Simulation summary

At the HSE06 hybrid DFT level, a B-on-N antisite defect in c-BN (charge 0, spin 1, about Cs symmetry, nucleus: B with 3 N at 1.53 to 1.55 Å and 1 B at 1.73 Å, 1.73 Å from the atom with the most spin, mean of 2 alike) (remark: the ground state is unsure; in a test radical the isotropic part was over 25% off the all-electron value) shows an isotropic component of the boron-11 hyperfine interaction of 48.0 MHz and a dipolar hyperfine coupling T of ¹¹B (A∥ = a_iso + 2T) of 13.7 MHz.